Calculated properties

1. Pca2₁ HfO2 with 6.25% Pb on cation sites, compensated by vacancies on 3.12% of O sites, zero stress, single Hf30Pb2O62 SQS, homogeneous polarization switching via Pbcm, O ions crossing the cation planes: r2SCAN+rVV10 volume per cation site (at the transition state) 32.74 Å³, theoretical band gap (at the transition state) 3.40 eV
2. wurtzite AlN with Ga on 8.33% of the cation sites, stress-free, one quasi-random Al44Ga4N48 cell, lowest unconstrained path found for polarization reversal in 48 formula units: r2SCAN+rVV10 volume per cation site (at the transition state) 21.33 Å³, c/a ratio (at the transition state) 1.623, theoretical band gap (at the transition state) 4.14 eV
3. w-Al0.75Sc0.25N with 6.25% O on the anion sublattice and 2.08% compensating vacancies on the cation sublattice, (0001) thin film under +3% biaxial strain, one quasirandom Al35Sc12N45O3 supercell: r2SCAN+rVV10 volume per cation site 23.06 Å³, c/a ratio 1.458, mean internal parameter u 0.4076, mean in-plane stress (positive if tensile) 9.0 GPa
4. polar o-Hf0.5Zr0.5O2 co-doped on the cation sublattice with Y (6.25%) and Ta (6.25%), (001) thin film under 0% biaxial strain, one quasirandom Hf14Zr14Y2Ta2O64 supercell: r2SCAN+rVV10 volume per cation site 33.66 Å³, mean polar displacement of the anions from their fluorite sites 0.285 Å, mean in-plane stress (positive if tensile) 0.0 GPa
5. HfO2 (Pbcn, SG 60) with silicon at 6.25% of cation sites, epitaxially strained to the (111) plane of the polar phase at +3% biaxial strain, in its own lowest-energy orientation, single Hf30Si2O64 SQS: r2SCAN+rVV10 volume per cation site 35.34 Å³, mean in-plane stress (positive if tensile) 3.4 GPa
6. P42/nmc tetragonal Hf0.5Zr0.5O2, Sr on 6.25% of cation sites, compensating O vacancies on 3.12% of O sites, epitaxially strained to the (111) plane of the polar phase at +2% biaxial strain, in its own lowest-energy orientation, single Hf15Zr15Sr2O62 SQS: r2SCAN+rVV10 (remark: the tetragonal cell is distorted, and is tetragonal only on average) volume per cation site 34.31 Å³, mean in-plane stress (positive if tensile) 4.0 GPa
7. antipolar o-HfO2 (Pbca) with 6.25% Y cation substitution compensated by 1.56% vacancies on the O sublattice, fully relaxed Hf30Y2O63 supercell, one special quasi-random structure: r2SCAN+rVV10 volume per cation site 33.32 Å³
8. P21/c ZrO2 with 3.12% of the cations replaced by Sr, charge-balanced by O vacancies at 1.56% site concentration, epitaxially strained to the (001) plane of the polar phase at +3% biaxial strain, in its own lowest-energy orientation, single Zr31SrO63 SQS: r2SCAN+rVV10 volume per cation site 35.89 Å³, mean in-plane stress (positive if tensile) 3.3 GPa
9. P42/nmc tetragonal HfO2, Ba on 6.25% of cation sites, compensating O vacancies on 3.12% of O sites, epitaxially strained to the (001) plane of the polar phase at 0% biaxial strain, in its own lowest-energy orientation, single Hf30Ba2O62 SQS: r2SCAN+rVV10 (remark: the tetragonal cell is distorted, and is tetragonal only on average) volume per cation site 33.79 Å³, mean in-plane stress (positive if tensile) -1.4 GPa
10. wurtzite GaN with In on 50% of the cation sites, stress-free, one quasi-random Ga24In24N48 cell, uniform polarization reversal through the layered hexagonal structure: r2SCAN+rVV10 volume per cation site (at the transition state) 25.83 Å³, c/a ratio (at the transition state) 1.375, theoretical band gap (at the transition state) 0.88 eV
11. Pca2₁ Hf0.5Zr0.5O2 with 6.25% Yb on cation sites, compensated by vacancies on 1.56% of O sites, stress-free cell, one SQS of composition Hf15Zr15Yb2O63, uniform +P to -P reversal, polar ↔ spacer layers: r2SCAN+rVV10 (remark: 4f levels left out) volume per cation site (at the transition state) 33.75 Å³, theoretical band gap (at the transition state) 4.15 eV
12. oxygen-deficient ferroelectric o-phase Hf0.5Zr0.5O2 (Pca2_1), uncompensated, O-site vacancy fraction 1.56%, (001) film under -2% biaxial strain, one quasirandom Hf16Zr16O63 supercell, lowest of the unconstrained polarization-reversal paths found, 32 f.u. reversed: r2SCAN+rVV10 volume per cation site (at the transition state) 32.62 Å³, theoretical band gap (at the transition state) 1.96 eV
13. Pca2₁ Hf0.5Zr0.5O2 with 3.12% Ca on cation sites, compensated by vacancies on 1.56% of O sites, (001)-oriented film at -1% epitaxial strain, biaxial, one Zr16Hf15CaO63 special quasirandom structure, uniform switching in which polar layers become spacers and vice versa: r2SCAN+rVV10 volume per cation site (at the transition state) 33.23 Å³, theoretical band gap (at the transition state) 4.30 eV
14. layered hexagonal (held flat) Al0.75Sc0.25N with Zn on 2.08% of the cation sites and O on 2.08% of the anion sites, stress-free, one quasi-random Al35Sc12ZnN47O cell: r2SCAN+rVV10 volume per cation site 21.25 Å³, c/a ratio 1.254
15. wz-Al0.67Sc0.33N with Hf and compensating vacancies on 12.5% and 4.17% of the cation lattice sites, respectively, fully relaxed Al24Sc16Hf6N48 supercell, one special quasi-random structure: r2SCAN+rVV10 volume per cation site 23.76 Å³, c/a ratio 1.413, mean internal parameter u 0.4281
16. barium-doped o-HfO2 (Pbcn), dopant content 3.12% of cation sites, compensating oxygen-vacancy content 1.56% of oxygen sites, epitaxially strained to the (111) plane of the polar phase at +3% biaxial strain, in its own lowest-energy orientation, single Hf31BaO63 SQS: r2SCAN+rVV10 volume per cation site 35.97 Å³, mean in-plane stress (positive if tensile) 4.3 GPa
17. antipolar orthorhombic Pbca ZrO2 with cation fractions of 3.12% yttrium and 3.12% tantalum, fully relaxed Zr30YTaO64 supercell, one special quasi-random structure: r2SCAN+rVV10 volume per cation site 33.70 Å³
18. (La, Ga)-codoped ZrO2 in the antipolar Pbca structure (3.12% and 3.12% cation substitution, respectively, with compensating vacancies at 1.56% of O sites), fully relaxed Zr30LaGaO63 supercell, one special quasi-random structure: r2SCAN+rVV10 volume per cation site 33.73 Å³
19. wurtzite AlN with B on 16.7% of the cation sites, (0001) film at +3% biaxial strain, one quasi-random Al40B8N48 cell, uniform polarization reversal through the layered hexagonal structure: r2SCAN+rVV10 volume per cation site (at the transition state) 18.92 Å³, c/a ratio (at the transition state) 1.454, theoretical band gap (at the transition state) 3.59 eV
20. cubic rocksalt (B1) GaN with 33.3% dysprosium substitution on the cation sublattice, fully relaxed Ga32Dy16N48 supercell, one special quasi-random structure: r2SCAN+rVV10 volume per cation site 23.89 Å³
21. rock salt Zn0.67Mg0.33O with uncompensated vacancies on 6.25% of the O sites, fully relaxed Zn32Mg16O45 supercell, one special quasi-random structure: r2SCAN+rVV10 volume per cation site 18.84 Å³
22. Pca2₁ Hf0.5Zr0.5O2 with 6.25% Gd on cation sites, compensated by vacancies on 1.56% of O sites, (111) film under +3% biaxial strain, one quasirandom Hf15Zr15Gd2O63 supercell, lowest of the unconstrained polarization-reversal paths found, 32 f.u. reversed: r2SCAN+rVV10 (remark: 4f levels left out) volume per cation site (at the transition state) 34.82 Å³, theoretical band gap (at the transition state) 3.93 eV
23. polar orthorhombic Hf0.5Zr0.5O2 with Ce substituting for 6.25% of the cations, (111)-oriented film at 0% epitaxial strain, biaxial, one Hf15Zr15Ce2O64 special quasirandom structure, uniform switching in which polar layers become spacers and vice versa: r2SCAN+rVV10 volume per cation site (at the transition state) 33.98 Å³, theoretical band gap (at the transition state) 2.63 eV
24. Pca2₁ ZrO2 with 6.25% Y on cation sites, compensated by vacancies on 1.56% of O sites, (001) film under -3% biaxial strain, one quasirandom Zr30Y2O63 supercell, lowest of the unconstrained polarization-reversal paths found, 32 f.u. reversed: r2SCAN+rVV10 volume per cation site (at the transition state) 32.88 Å³, theoretical band gap (at the transition state) 3.88 eV